Q: What does r2SCAN give for orthorhombic PtZn3 in Pmmn?
A: The volume is 14.0 Å³ per atom.

Task: estimate the r2SCAN result for the (101) surface of TbTi2Ga4 in I4/mmm (8.4 Å film) (remark: doubtful: the cell isn't fully relaxed).
Answer: surface energy 1.24 J/m²

Task: estimate the r2SCAN+D3(BJ) result for a 2D sheet of bismoclite (bismuth chloride oxide) (1 layer thick).
Answer: mean distance to the nearest neighbour 2.560 Å, height between the outermost atoms 5.330 Å and lattice constant a 3.855 Å

Q: What does HSE06 give for the (110) surface of CaSn2S3 in I4/mmm (11.4 Å film) (remark: doubtful: the reference from which the result counts may be unsound)?
A: The surface energy is 0.04 J/m².

Q: What does LDA give for the (100) surface of monoclinic CsSbF4 (cesium tetrafluoroantimonate(III)) in C2 (15.1 Å thick film)?
A: The electron affinity is 2.81 eV.

Task: estimate the OFR2 result for orthorhombic Ni2Pt2Al5Si3 in Fmm2.
Answer: density of states within about 0.4 eV of the Fermi level 0.323 states/eV per atom

Q: What does PET-OMAD-S (machine-learned potential) give for a neutral Se vacancy (site 1 of 2) in CaMg5Se6 in C2/m (36-atom cell, from the pure elements)?
A: The defect formation energy is 3.88 eV.

Q: What does MS-B86bl give for HfZrTi2Pd2 in I4/mmm (remark: doubtful: it includes the strain energy of another functional's geometry)?
A: The energy of formation is -0.50 eV per atom.

Q: What does WC give for a neutral missing zinc atom (13-fold site) in tetragonal BaLa2Zn3 in P4/mmm (cell size N_atoms = 24)?
A: The density of states within about 0.4 eV of the Fermi level is 0.935 states/eV per atom.

Task: estimate the rev-vdW-DF2 result for a 2D sheet of trigonal Li2H6PtO6 in P-3 (2L).
Answer: electron affinity 1.91 eV

Q: What does HSE06 give for the (100) surface of TaIrO4 in C2/m (11.9 Å film)?
A: The surface energy is 1.57 J/m².

Task: estimate the PBEsol result for a neutral C vacancy in Ge6SiC in P1 (32-atom cell).
Answer: density of states within about 0.4 eV of the Fermi level 0.194 states/eV per atom

Q: What does r2SCAN give for SrCa3Zr4N8 in C2/m?
A: The mean distance from Ca to its 6 nearest neighbours is 2.450 Å and the mean distance from Sr to its 6 nearest neighbours is 2.431 Å.

Task: estimate the r2SCAN+SOC result for tetragonal Ag4Cu3(100) surface in I4mm (7.1 Å thick film).
Answer: work function 4.25 eV

Q: What does r2SCAN give for monoclinic Mo2AsS2(110) surface in P2_1/m (11.2 Å thick film) (remark: doubtful: the cell's symmetry or starting geometry may have kept it from a lower structure)?
A: The surface energy is 1.68 J/m².

Task: estimate the LDA result for a neutral missing lithium atom in rhombohedral KLi6IrO6 in R-3m (cell size N_atoms = 28).
Answer: density of states within about 0.4 eV of the Fermi level 0.307 states/eV per atom, spin polarisation near the Fermi level -42.54 %, net spin moment of the cell 4.995 μB and largest spin moment on one atom 1.294 μB